theta-Al2O3 was studied in r2SCAN meta-GGA, where its hole mass (harmonic mean over directions) equals 4.023 m_e.
Within v2-sregTM, AgCuBi2O2S2 (P-4m2) is found to have a hole mass (harmonic mean over directions) of 0.604 m_e and a median energy of the optical transitions of 4.334 eV.
Within MS-PBEl, AgScSe2 (P3m1, trigonal) is found to have a hole mass (harmonic mean over directions) of 0.390 m_e.
Li4OBr2 (I4/mmm, tetragonal) was studied in DFT-LDA (remark: doubtful), where its hole mass (harmonic mean over directions) equals 2.158 m_e.